r2SCAN+rVV10 gives GaCuGeTe4 in I-4 a ΔE_f of -0.21 eV/atom.